First-principles data

At the DFT-r2SCAN level, AlGa$_2$Mn$_3$ (Cmmm, orthorhombic) shows a lowest ω$_{opt}$(Γ) (< 0 if imaginary) of 159.4 1/cm.